Computed values

When the hafnium cobalt germanide HfCoGe [Pnma] (+1.5% strain applied along the [010] axis) is calculated with PBEsol, the density of states within about 0.4 eV of the Fermi level is 0.715 states/eV per atom, the energy relative to the unstrained cell is 1.909 meV/atom and the uniaxial stress, positive in tension is 2.701 GPa.
We ran PBEsol on the titanium molybdenum nitride TiMoN2 [R-3m] and found that its density of states within about 0.2 eV of the Fermi level is 0.541 states/eV per atom and its mean Fermi velocity is 5.384 10⁵ m/s.
We ran PBEsol+DMFT on the Co-Ni-Ag-Al compound CoNiAgAl3 [I4/mmm] and found that its largest lasting moment of a d shell in the paramagnet is 0.275 μB, its largest instantaneous moment of a d shell is 1.327 μB and its mass enhancement of the quasiparticles is 1.361.
When PbHgSe2 [Amm2] is calculated with rev-vdW-DF2, the density of states within about 0.2 eV of the Fermi level is 0.342 states/eV per atom and the mean Fermi velocity is 3.827 10⁵ m/s.
We ran HSE06 on NaClF [I4/mmm] (-0.8% biaxial strain in the (110) plane) and found that its volume is 17.7 Å³ per atom.
When HfSnS2Te2 [Imma] is calculated with rev-vdW-DF2, the bulk modulus is 33 GPa.
We ran rMS-RPBEl on orthorhombic barium silicide (under an applied pressure of 2 GPa) and found that its calculated band gap is 0.93 eV. Experimentally, BaSi2 (orthorhombic, BaSi2 type, Pnma) at ambient pressure has a band gap of 1.3 eV (300 K, indirect; one of two listed values).
When Na2AgAsSeS3 [Cm] is calculated with r²SCAN, the formation energy is -0.61 eV per atom.
When the Ir-Ni-Ag compound IrNi6Ag [P4/mmm] is calculated with SevenNet-0 (machine-learned potential), the elastic constant C44 is 93.50 GPa, the Poisson's ratio (Hill average) is 0.356, the longitudinal speed of sound in a polycrystal is 4.939 km/s, the transverse speed of sound in a polycrystal is 2.336 km/s and the elastic Debye temperature is 340.6 K.
We ran HSE06 on the hafnium titanium nickel silicide HfTiNi2Si2 [R3m] ((0001) plane strained biaxially by -1.5%) and found that its calculated smallest direct gap is 1.514 eV, its hole mass (harmonic mean over directions) is 0.681 m_e, its energy relative to the unstrained cell is 8.223 meV/atom and its mean in-plane stress, positive in tension is -5.508 GPa.
We ran SOGGA11 on TiHf2NbO8 [C222] and found that its density of states within about 0.4 eV of the Fermi level is 0.512 states/eV per atom, its spin polarisation near the Fermi level is 32.99 % and its largest spin moment on one atom is 0.425 μB.
When Sr4Ca2SnGeSe8 [C2/m] is calculated with r²SCAN, the mean distance from the Se site to its 6 nearest neighbours is 3.053 Å.
We ran r²SCAN on Pb2CdSnS4 [I4/mmm] and found that its density is 6.497 g/cm³, its mean distance to the nearest neighbour is 2.760 Å, its lattice constant a is 5.854 Å and its lattice constant c is 23.08 Å.
We ran HSE06+D3 on Sb2Se2Te [R3m] (+0.75% shear strain between [11-20] and [1-100]) and found that its calculated smallest direct gap is 0.647 eV, its energy relative to the unstrained cell is -0.020 meV/atom and its shear stress is 0.241 GPa.
We ran LDA on IrCo4Ni3 [P3m1] (remark: doubtful: it includes the strain energy of another functional's geometry) and found that its formation energy is 0.11 eV per atom.
When Al7P2As2Sb3 [R3m] is calculated with r²SCAN, the mean electron effective mass is 0.36 electron masses.
We ran PBEsol on TiCo2Al2 [R3m] (-2% uniaxial strain along [0001]) and found that its net magnetic moment is 0.20 μB per atom.
We ran r²SCAN on Zr3NbC2N2 [R-3m] and found that its formation energy is -1.47 eV per atom.
When Pt5S5O3 [Cm] is calculated with LDA (remark: doubtful: it includes the strain energy of another functional's geometry), the formation energy is -0.47 eV per atom.
When In7GaSe4S4 [P3m1] (-1.5% strain applied along the [0001] axis) is calculated with rev-vdW-DF2, the volume is 27.4 Å³ per atom.
We ran HISS+SOC on ZrIr2Co [P4/mmm] (-3.6% biaxial strain in the (100) plane) and found that its volume is 14.3 Å³ per atom.
We ran r²SCAN on barium dicarbide [C2/c] and found that its shear modulus (Hill average) is 8.94 GPa, its Young's modulus (Hill average) is 25.01 GPa, its Poisson's ratio (Hill average) is 0.399, its longitudinal speed of sound in a polycrystal is 3.724 km/s and its transverse speed of sound in a polycrystal is 1.529 km/s.
We ran HSE06+D3 on WSBr4 [P-1] (at 0.5 GPa) and found that its lattice constant a is 6.458 Å, its lattice constant b is 7.378 Å, its lattice constant c is 8.440 Å, its density is 4.880 g/cm³, its mean distance to the nearest neighbour is 2.319 Å and its shortest distance from Br to its first shell of neighbours is 2.430 Å. Experimentally, WSBr4 (P21/c) at ambient pressure has a density of 5.06 g/cm³ (single crystal, X-ray density, X-ray diffraction).
We ran PET-OMat-S (machine-learned potential) on the Mg-Ga-Al compound MgGa6Al [P4/mmm] and found that its volume is 18.5 Å³ per atom.